Computed values

Within r2SCAN+rVV10+SOC, interstitial W inside the layer in free-standing monolayer WSe2 (2H) under 4% biaxial tension (remark: the same atoms are lower as another defect; such values missed their lab check) is found to have an acceptor ionization energy (-/0) of 1.15 eV, an E_CBM - E(-/0) of -0.19 eV and a position of the 0/-1 defect transition level relative to E_vac of -4.11 eV.
Within HSE06, the point defect Ru_i in monoclinic HfO2 (μ_tot(q = -1) = 1 μB, μ_tot(q = -2) = 0 μB) (remark: one charge is never the lowest (negative U)) is found to have an E(2-/-) - E_VBM of 4.75 eV and an E_CBM - E(2-/-) of 0.97 eV.
Si_B defect in a freestanding h-BN monolayer was studied in r2SCAN+rVV10 (remark: such values missed their lab check), where its E(0/+) - E_VBM equals 1.05 eV, its position of the +1/0 defect transition level relative to E_vac equals -4.99 eV, its acceptor ionization energy (-/0) equals 3.90 eV and its position of the 0/-1 defect transition level relative to E_vac equals -2.14 eV.
The point defect Na_i in α-GeTe was studied in DD-RSH-CAM + a hydrogenic model with r2SCAN's band mass (remark: a lower state may be missing; spin-orbit coupling matters here, and is left out; this method missed its lab check), where its E(0/+) - E_VBM equals 0.55 eV and its donor ionization energy (0/+) equals 0.00 eV.
Within r2SCAN, the point defect Be_i in Si (total magnetic moment 1 μB for q = +1 and 0 μB for q = 0, metastable configuration at q = 0) (remark: this method missed its lab check) is found to have an E(0/+) - E_VBM of 0.65 eV and a donor ionization energy (0/+) of 0.12 eV.
The point defect Sn_Se in ZnSe (zinc selenide) was studied in HSE06 (remark: the host's gap may be too narrow), where its acceptor ionization energy (-/0) equals 1.76 eV and its E_CBM - E(-/0) equals 0.66 eV.
Within rev-vdW-DF2, Ti adatom on a freestanding 2H-MoS2 monolayer (remark: such values missed their lab check) is found to have an E(+/2+) - E_VBM of -0.08 eV, an E_CBM - E(+/2+) of 1.81 eV, a position of the +2/+1 defect transition level relative to E_vac of -6.24 eV, an E(0/+) - E_VBM of 0.16 eV, a donor ionization energy (0/+) of 1.57 eV and a position of the +1/0 defect transition level relative to E_vac of -6.00 eV.
The point defect C_O in polar orthorhombic ZrO2 (substitutional site 4a, first coordination shell 3 × Zr and 1 × O, average site-to-neighbour distance 2.23 Å) was studied in DD-RSH-CAM, where its E(2-/0) - E_VBM equals 3.86 eV and its E_CBM - E(2-/0) equals 2.60 eV.
The point defect v_Si in β-Si3N4 (μ_tot(q = -2) = 0 μB, μ_tot(q = -3) = 1 μB) was studied in r2SCAN (remark: this method missed its lab check), where its E(3-/2-) - E_VBM equals 2.10 eV and its E_CBM - E(3-/2-) equals 2.88 eV.
Se-site Br in free-standing GaSe single layer was studied in r2SCAN+rVV10 (remark: such values missed their lab check), where its E(0/+) - E_VBM equals 1.66 eV, its donor ionization energy (0/+) equals 0.93 eV, its position of the +1/0 defect transition level relative to E_vac equals -4.43 eV, its acceptor ionization energy (-/0) equals 1.92 eV, its E_CBM - E(-/0) equals 0.67 eV and its position of the 0/-1 defect transition level relative to E_vac equals -4.16 eV.
Within DD-PBE0 on r2SCAN geometries, an interstitial In atom in amorphous hydrogenated silicon carbonitride, a-SiCN:H, containing 39 at.% H (mean of per-cell minimum-energy sites) (remark: not checked against measurements; the glass is a bond-switching model) is found to have an E(+/3+) - E_VBM of 0.54 eV and an E(0/+) - E_VBM of 3.42 eV.
Within r2SCAN, the point defect Mo_Ge in argutite (GeO2) (charge-state-specific ground-state geometry) (remark: not checked against measurements) is found to have an E(+/2+) - E_VBM of 0.06 eV, a pressure coefficient of the (+2/+1) transition level relative to the valence band maximum of -9 meV/GPa and a rate of change with pressure of E_C − E_T for the (+2/+1) level of 60 meV/GPa.